{"compound": "ReMoO6", "space_group": "Pmm2", "system": "-4.5% uniaxial deformation along [010]", "method": "MACE-MPA-0 (machine-learned potential)", "energy relative to the unstrained cell [meV/atom]": 31.10, "uniaxial stress, positive in tension [GPa]": -12.67}
{"compound": "GeBi2Sb2Te7", "space_group": "P-3m1", "system": "-1.5% uniaxial strain along [11-20]", "method": "rev-vdW-DF2", "energy relative to the unstrained cell [meV/atom]": 1.252, "uniaxial stress, positive in tension [GPa]": -0.813}